First-principles data

Crystal & System & Method & Remark & Result \\
\hline
amorphous HfO$_2$ with 6.7 F atoms/nm² & Cl atom (bonded to Hf; one of 3 alike) of intact adsorbed HfCl4, surface coverage 0.84 nm⁻² & PBEsol ΔSCF on r²SCAN+rVV10 geometries & not checked against measurements; one small patch, and a learned potential made the glass; the surface is metastable, as it has a lower form; a bond of the surface opens & chemical shift ΔE$_b$ of the chlorine 2p3/2 binding energy relative to chlorine bonded to hafnium in HfCl$_4$ vapour -2.06 eV \\
clean MgO(100) & Cl atom (bonded to Si, and to Mg of the surface; Cl-Si 2.11 Å, Cl-surface Mg 2.75 Å) of intact adsorbed SiHCl3, surface coverage 0.71 nm⁻² & HSE06 ΔSCF on r²SCAN+rVV10 geometries & not checked against measurements; a bond of the surface opens & chemical shift ΔE$_b$ of the chlorine 2p3/2 binding energy relative to chlorine bonded to silicon in SiHCl$_3$ vapour -2.44 eV \\
hydroxylated α-cristobalite SiO$_2$(101) (single silanols, 4.9 OH/nm²) & Cl atom (in C2H7Cl2HfN2; bonded to Hf; accepting an H bond from O; one of 2 alike) of the adsorbed product of the step O-HfCl3* + Me2NNH2 → O-HfCl2(NHNMe2)* + HCl (earlier: HfCl4 binds at O-H and loses Cl as HCl), surface coverage 0.61 nm⁻² & r²SCAN ΔSCF on r²SCAN+rVV10 geometries & not checked against measurements; the product may have lower forms & chemical shift ΔE$_b$ of the chlorine 2p3/2 binding energy relative to chlorine bonded to hafnium in HfCl$_4$ vapour -1.54 eV; ΔBE_initial(Cl 2p3/2) vs. Cl bonded to Hf in HfCl$_4$(g) -0.92 eV; final-state term of ΔBE(Cl 2p3/2) vs. gas-phase HfCl$_4$ (reference Cl bonded to Hf) -0.62 eV \\
bare monoclinic-phase ZrO$_2$ ($\bar{1}$11) substrate & Cl atom (bonded to 2 Zr of the surface) of reacted SOCl2 (split into ClOS (on O and Zr) and Cl (on Zr)), surface coverage 0.75 nm⁻² & HSE06 ΔSCF on r²SCAN+rVV10 geometries & not checked against measurements; other products may be lower & chemical shift ΔE$_b$ of the chlorine 2p3/2 binding energy relative to chlorine bonded to sulfur in SOCl$_2$ vapour -3.10 eV \\
unpassivated germanium (100) in the p(2×2) tilted-dimer structure & Cl atom (bonded to Mo, and to Ge of the surface; one of 4 alike) of intact adsorbed MoOCl4, surface coverage 0.78 nm⁻² & HSE06 ΔSCF on r²SCAN+rVV10 geometries & not checked against measurements; at best metastable, as a reacted form is lower & chemical shift ΔE$_b$ of the chlorine 2p3/2 binding energy relative to chlorine bonded to molybdenum in MoOCl$_4$ vapour -1.96 eV \\
bare CoSi2(111), ending in a Si-Co-Si trilayer & Cl atom (in Cl5W; bonded to W; Cl-W 2.27 Å; one of 2 alike) of reacted WCl6 (split into Cl5W (on Co and Si) and Cl (on Si)), coverage 0.91 per nm² & RPBE ΔSCF on r²SCAN+rVV10 geometries & not checked against measurements; other products may be lower & Cl 2p3/2 BE shift (after adding the work function of the surface without adsorbates, reference: Cl attached to W in WCl$_6$ vapor) -2.46 eV \\
clean cubic TaN(100) in a distorted geometry & Cl atom (bonded to Mo, and to Ta of the surface; Cl-Mo 2.52 Å, Cl-surface Ta 2.46 Å; one of 2 alike) of intact adsorbed MoCl5, surface coverage 0.65 nm⁻² & PBEsol ΔSCF on r²SCAN+rVV10 geometries & not checked against measurements; the thin slab distorts; the surface is metastable, as it has a lower form; may be in another magnetic state; the slab is probably too thin, so it may be 0.4 eV off & Cl 2p3/2 BE shift (after adding the work function of the surface without adsorbates, reference: Cl attached to H in HCl vapor) -4.82 eV \\
clean GaN(10$\bar{1}$0) & Cl atom (bonded to Al, and to Ga of the surface; one of 2 alike) of intact adsorbed AlCl3, surface coverage 1.01 nm⁻² & HSE06 ΔSCF on r²SCAN+rVV10 geometries & not checked against measurements; at best metastable, as a reacted form is lower & chemical shift ΔE$_b$ of the chlorine 2p3/2 binding energy relative to chlorine bonded to aluminum in AlCl$_3$ vapour -2.47 eV \\